| formula | space group | method | remark | result |
|---|---|---|---|---|
| Ca3In2Te4 | P-3m1 | DFT (r2SCAN) | - | energy above competing phases 32 meV/atom |
| Rb2CuHgBr6 | P1 | r2SCAN+rVV10 | - | volume 32.0 Å³/atom |
| KBiSCl2 | P21/m | DFT (r2SCAN) | - | net magnetic moment 0.00 μB/atom |
| CsMgFeTe3 | Cmcm | r2SCAN+rVV10 | - | formation energy -0.74 eV/atom |
| Zr2Fe3Si | R-3m | DFT (r2SCAN) | the magnetic order is undecided | net magnetic moment 0.73 μB/atom |
| PaPtGe | Pnma | DFT (r2SCAN) | - | calculated band gap 0.08 eV |
| Gd5Mo2O12 | C2/m | DFT (r2SCAN) | - | net magnetic moment 0.32 μB/atom |
| PbLuAgS3 | Cmc2_1 | rev-vdW-DF2 | - | formation energy -1.06 eV/atom |